crystal & case & functional & remark & solute binding energy at the most stable site relative to a substitutional site in bulk Mo, negative if bound [eV] \\
\hline
Al at the Mo(110)/TaN(0001) coincidence interface with N-terminated WC-type TaN & one solute atom per 1.05 nm², matched at 15:14 surface cells, rotated by 0.4°, TaN strained by 1.4% and -0.7% & RPBE & not checked against measurements; an idealized interface, with no sites tried inside the TaN & -0.10 \\
Ir at the (530)[001] Σ17 symmetric tilt GB in bcc Mo & one solute atom per 0.87 nm² & DFT-r2SCAN & this method missed its lab check & -1.35 \\